Simulation summary

With PET-OMAD-S (machine-learned potential), we obtain for CuHg$_2$GaS$_4$ [I-4] a VRH shear modulus G of 21.96 GPa, a Hill Young's modulus E$_H$ of 59.58 GPa, a c$_{11}$ of 87.46 GPa, a c$_{12}$ of 61.97 GPa, a c$_{13}$ of 60.70 GPa and a c$_{33}$ of 82.46 GPa.
With M05, we obtain for K3HCl2 [P-3m1] (-0.75% uniaxial strain along [11-20]) a theoretical minimum direct band gap of 6.212 eV.
With DFT-LDA, we obtain for D022 tantalum trialuminide a mean density of states in a window of roughly ±0.2 eV centred on E$_F$ of 0.164 states/eV per atom and a mean Fermi speed of 3.356 10⁵ m/s.
With GGA-PBEsol, we obtain for Ti3Mo2Si3C8 [P3m1] (remark: without LO-TO splitting) a highest Γ-point phonon frequency of 794 1/cm.
Calculations on Sn$_2$Pb$_3$Si$_3$ [Cmm2] with DFT-LDA yield an average volume per atom of 29 Å^3/atom.
Calculations on InGaSb$_2$ [Cm] with rev-vdW-DF2 (remark: doubtful: it includes the strain energy of another functional's geometry) yield an E$_f$ of -0.1 eV atom⁻¹.
As measured, SnSe2 (P-3m1) has a band gap of 1.0 eV. With LDA (VWN), we obtain for tin(IV) selenide [R-3m] a theoretical band gap E$_g$ of 0.1 eV.
Calculations on Zn$_2$CdSe$_3$ [Cmc2$_1$] with PET-OMat-S (machine-learned potential) yield an average volume per atom of 26 Å^3/atom.
With HSE12s, we obtain for InAl$_4$GaN$_6$ [Cm] (remark: doubtful: it includes the strain energy of another functional's geometry) a ΔE$_{mix}$ vs. P31m InGa$_5$N$_6$ and P31m InAl$_5$N$_6$ of -5.569 meV/atom.
With GGA-PBEsol, we obtain for IrGe [P213] (remark: without LO-TO splitting) a highest Γ-point phonon frequency of 224 1/cm.
With PET-OMat-S (machine-learned potential), we obtain for YScPdZn [Amm2] (remark: without LO-TO splitting) a highest Γ-point phonon frequency of 199 1/cm.
Calculations on Li$_2$TlRhO$_4$ [P2/m] with SevenNet-0 (machine-learned potential) yield a bulk modulus K of 100 GPa.